Computed values

[r2SCAN+rVV10] SrBiTaO₄F₂ (Pc): bulk modulus K = 77 GPa
[DFT (PBEsol)] CaRh3Ga2 (P6/mmm), (21-30) surface: surface energy γ = 1.70 J m-2
[r2SCAN+U] Cu(NO3)2 (Pmn21): maximum local magnetic moment = 0.70 μB, magnetisation μ0M = 0.00 T, energy of the lowest non-ferromagnetic order relative to the ferromagnetic state = -13 meV per magnetic atom
[r2SCAN meta-GGA] TlY3O6 (R-3): ρ = 6.28 g/cm3, energy relative to competing phases = 31 meV/atom, atomization energy per atom = 6.20 eV/atom
[r2SCAN+U] MnV₂O₇ (R3̄), (011̄2) slab: cation-site H₂O adsorption energy = -1.39 eV, cation-site NH₃ adsorption energy = -1.84 eV, adsorption energy difference (H₂O minus NH₃) at a metal or metalloid cation site = 0.45 eV
[r2SCAN meta-GGA] MnFe2B3 (Pmma): ρ = 6.41 g/cm3, energy relative to competing phases = 154 meV/atom, atomization energy per atom = 5.38 eV/atom, DOS at the Fermi level = 0.45 per eV per atom
[r2SCAN meta-GGA] Ba₂Al₂GeO₃ (R32): ρ = 4.61 g/cm3, energy relative to competing phases = 127 meV/atom, atomization energy per atom = 5.23 eV/atom
[r2SCAN meta-GGA] Sc₆Mg₂B₈F (P3̄m1): bulk modulus K = 113 GPa
[r2SCAN meta-GGA] CuMg₂InS₄ (I4̄2m): shear elastic modulus = 23 GPa, Young's modulus (Y) = 62 GPa
[r2SCAN+U] Ni13OsO14 (R-3): shear elastic modulus = 83 GPa, Young's modulus (Y) = 221 GPa
[r2SCAN meta-GGA] Cu₃In(BO₃)₂ (R3̄): magnetic moment per atom = 0.00 μB per atom
[r2SCAN meta-GGA] CaTi₄SiN₃ (Cmcm): formation energy from the elements = -1.49 eV/atom
[r2SCAN+rVV10] Ba₃₉TcBi₁₆O₁₆ (I4/mmm): shear elastic modulus = 18 GPa, Young's modulus (Y) = 46 GPa
[r2SCAN meta-GGA] beta-MgMoO₄ (C2/m): ρ = 3.81 g/cm3, energy relative to competing phases = -46 meV/atom, atomization energy per atom = 5.61 eV/atom
[r2SCAN meta-GGA] BaIr₂Zn₂ (I4/mmm): formation energy from the elements = -0.26 eV/atom
[r2SCAN meta-GGA] Y₄GaO₆(AsO₄) (Cc): ρ = 4.80 g/cm3, energy relative to competing phases = 57 meV/atom, atomization energy per atom = 6.25 eV/atom